| Compound | Symmetry | System | Functional | Remark | Ionization potential [eV] |
|---|---|---|---|---|---|
| InLiI4O12 | - | titanium substituting for iodine (site 2 of 2) in a sheet, site fraction 1/8 | PBEsol+U | doubtful | 6.69 |
| Ge6SnTe8 | R-3 | free-standing 2D crystal, thickness of 2 layers | HSEsol | - | 5.36 |
| BiInO4(010) slab | Cmmm | film 10.6 angstroms in thickness | v2-sregTM | - | 7.45 |
| ordered Mg0.5Cd0.25Zn0.25Se(11-20) slab | P3m1 | film 8.3 angstroms in thickness | r2SCAN | - | 6.19 |
| VNICl3 | - | free-standing 2D crystal | r2SCAN | - | 6.90 |
| InCuO3(11-20) slab | R3m | film 10.2 angstroms in thickness | OFR2 | doubtful: the cells may differ in a second way, such as a distortion that only some of them made, so their differences needn't come from the stated change | 5.78 |
| Zn2Pb3S2Te3(010) slab | Cm | film 4.1 angstroms in thickness | r2SCAN+rVV10 | - | 5.27 |
| CdClI | - | free-standing 2D crystal | LDA | - | 6.29 |
| Ag2GeTe3(110) slab | Cmc2_1 | film 19.8 angstroms in thickness | r2SCAN | - | 5.13 |
| CsIBr2(11-20) slab | R-3m | film 9.6 angstroms in thickness | WC | - | 5.82 |
| Cd2MgCl6 | C2/m | free-standing 2D crystal, thickness of 3 layers | r2SCAN+D3(BJ) | - | 8.28 |
| Co2TeO3Cl2 | - | free-standing 2D crystal | PBEsol | - | 6.02 |